Computed values

Task: estimate the r2SCAN result for GaPd4Sc (C2/m).
Answer: n(Sc 3d) per atom summed over filled states 1.7, occupied Sc 3d band center relative to the Fermi level -2.86 eV, n(Pd 4d) per atom summed over filled states 9.3, occupied Pd 4d band center relative to the Fermi level -3.10 eV, n(Ga 4s) per atom summed over filled states 1.2 and occupied Ga 4s band center relative to the Fermi level -7.21 eV